Simulation summary

crystal, case, theory, remark, stable charge state across the band gap of monolayer MoS₂ [e]
interstitial H defect in the near-interface region of an amorphous Al₂O₃/monolayer MoS₂ stack, "at a depth of 0.4 Å inside the single-layer MoS₂ measured from interface 1, with 1 O bond(s) in the +1 charge state and 1 S bond(s) in the -1 charge state", r²SCAN+rVV10, one site in one model; shallow levels aren't counted; its depth differs with its charge, 1